Computed values

## KIO3 in Pna21, #33
r²SCAN results
static dielectric constant: 7.3
expt.: KIO3 (P1): static permittivity = 10 (293 K, at 100 kHz)

## Rb5Lu3F14 in P4/mnc, #128
r²SCAN results
static dielectric constant: 10.3

## NaCl-type BaO
GGA-PBEsol results
static dielectric constant: 111.5
expt.: static permittivity = 34 (rocksalt)

## KBeScTe3 in Cmcm, #63
r²SCAN results
static dielectric constant: 14.2

## Sr7H12Br2 in P-6, #174
r²SCAN results
static dielectric constant: 9.5

## LiAlO2 in P4/nmm
r²SCAN+rVV10 results
static dielectric constant: 6.5

## Zn2Os(CN)6 in Immm, #71
r²SCAN+rVV10 results
static dielectric constant: 4.2

## GaF3 in Pm-3m, #221
r²SCAN results
static dielectric constant: 5.9

## Pb2Ti3O8 in C2/m, #12
r²SCAN+rVV10 results
static dielectric constant: 52.4

## LiAsO2 in P21
r²SCAN results
static dielectric constant: 6.9

## tetragonal BiOCl in P4/nmm
r²SCAN+rVV10 results
static dielectric constant: 41.1

## NaGe3P3 in Pmc21, #26
r²SCAN+rVV10 results
static dielectric constant: 10.8

## WSe2 in P-6m2, #187
r²SCAN+rVV10 results
static dielectric constant: 10.3
expt.: WSe2 (P63/mmc): static permittivity = 16 (in the basal plane)

## FeCo2P6 in Pnnm
r²SCAN results
static dielectric constant: 32.0

## K2LaYO4 in C2/m, #12
r²SCAN results
static dielectric constant: 15.7

## KNa(IO3)2 in R3, #146
r²SCAN results
static dielectric constant: 7.6